According to r2SCAN, L12 titanium trialuminide in Pm-3m (+4.5% shear strain between [110] and [001]) has an average nearest-neighbor distance of 2.753 Å, a d_min(Al–first shell) of 2.753 Å and a maximum first-shell Al–neighbour separation r_max of 2.842 Å.

At the r2SCAN level, MnGa2SO3 in P1 (remark: not the ground state) shows a ΔHf of -1.70 eV per atom.

According to r2SCAN+D3(BJ), Cu2InGaO4 in P-6m2 has an average volume per atom of 12.1 Å³ per atom.

According to PET-MAD-S 1.6 (machine-learned potential), tetragonal ordered Ti1.5Hf0.5In in P4/mmm (remark: without LO-TO splitting) has a highest Γ-point phonon frequency of 212 cm-1.

At the r2SCAN level, orthorhombic lead(II) titanate in Imma shows a ΔHf of -2.45 eV per atom. In the lab, PbTiO3 (macedonite, P4mm) shows a formation enthalpy of -1198.7 kJ/mol, or -2.4847 eV/atom (298.15 K).

According to HSE06, orthorhombic titanium orthosilicate in Cmmm (+4.5% shear strain between [010] and [001]) has a computed band gap of 2.64 eV.

According to PBEsol, tetragonal InAl2P2As in I-4m2 (-1.5% biaxial strain in the (110) plane) has a total energy per atom referenced to zero strain of 3.596 meV per atom and an average in-plane normal stress (+ tensile, − compressive) of -1.678 GPa.

According to LDA, tetragonal CaZnCuGe2 in I-4m2 has an average volume per atom of 17.1 Å³ per atom.

According to HISS, rhombohedral WAg5 in R32 has a compression modulus of 125 GPa.

According to PBEsol, cubic Ca4Ru in Pm-3m has an average volume per atom of 33.1 Å³ per atom.

At the mTASK level, tetragonal Zn3SSe2 in I-4m2 (+2.4% biaxial strain in the (001) plane, other dimensions held) shows a computed band gap of 3.12 eV.

According to PBEsol, A15 Nb3Sb (at 8 GPa) has a compression modulus of 222 GPa.

At the MS1 level, tetragonal Sm2SbO2 in I4/mmm shows an average volume per atom of 21.3 Å³ per atom.

At the PET-MAD-S 1.6 (machine-learned potential) level, trigonal BaLaPd2P2 in P-3m1 (at 3 GPa) shows an average volume per atom of 21.8 Å³ per atom.

According to SCAN+rVV10, trigonal MgYIr2Ga2 in P-3m1 (+2% biaxial strain in the (0001) plane) has an average volume per atom of 17.6 Å³ per atom.

According to LDA, Mg5S4Se in I4/mmm has a directional harmonic mean hole mass ⟨1/mh*⟩⁻¹ of 0.457 m₀.

According to DD-r2SCANH+SOC, tetragonal Cs4H3F in I4/mmm has a computed direct gap Eg,dir of 4.939 eV.

At the optB88-vdW level, rhombohedral MgZn2Sc2O6 in R3m (on the lattice of MgZn2In2O6) shows a computed band gap of 2.32 eV.

According to OFR2, Mo3SnS7Te in P3m1 (-0.5% uniaxial strain along [1-100]) has an electronic DOS in a window of about ±0.4 eV centered on the Fermi energy of 0.086 states/eV per atom.

According to r2SCAN-L, orthorhombic ordered Hf0.5Zr0.5O2 in Pmn2_1 has an average volume per atom of 10.0 Å³ per atom.

At the LDA level, orthorhombic ordered YSc0.5Al0.5N2 in Pmmm shows an average volume per atom of 12.1 Å³ per atom.

At the PBEsol level, Ta2Ge in I4/mcm (remark: without LO-TO splitting) shows a highest Γ-point phonon frequency of 304 cm-1.

According to PET-OMAD-S (machine-learned potential), BaAl2Se2Te2 in Cccm (+1% uniaxial strain along [100]) has a total energy per atom referenced to zero strain of 0.563 meV per atom and a uniaxial stress σ (positive in tension) of 0.576 GPa.

According to HISS, tetragonal CeSnO4 in P4/mmm (-1.5% biaxial strain in the (001) plane) (remark: without LO-TO splitting) has a highest Γ-point phonon frequency of 685 cm-1.